Simulation summary

Formula & System & Functional & Remark & Work of separation between the interfacial Al$_3$Sc layer and the rest of the Al$_3$Sc [J m-2] \\
\hline
coincidence interface of Al3Sc(111) with N-terminated wurtzite AlN(000-1) & coincidence-site match of 4:13 surface cells, θ = 13.9°, AlN strain 3.2%, 3.2% & RPBE & not checked against measurements; an idealized interface; a lower structure may exist & 1.66 \\
the coincidence interface of Al3Sc(111) with Si-terminated 3C-SiC(111) & matched at 4:13 surface cells, rotated by 13.9°, SiC strained by 4.1% and 4.1% & r2SCAN & not checked against measurements; an idealized interface; the partner is strained, as a thick film wouldn't be & 2.27 \\
coincidence interface of Al3Sc(111) with N-terminated WC-type TaN(0001) & coincidence-site match of 1:4 surface cells, θ = 0°, TaN strain -1.6%, -1.6% & r2SCAN+rVV10 & not checked against measurements; an idealized interface & 3.01 \\